DFT results

Calculations on Zr₃Ni₄Ge₂Si₂ (space group Immm) (+3% biaxial strain in the (010) plane) with r2SCAN meta-GGA yield a d_max from Si to its first coordination shell of 2.395 angstrom and a strain component in the direction normal to (010) of -2.055 %.
Calculations on Cu2ZnSiTe4 (space group Aem2) with PET-MAD-S 1.6 (machine-learned potential) yield an energy difference ΔE with respect to the I4̄2m ordered configuration of 5.801 meV per atom.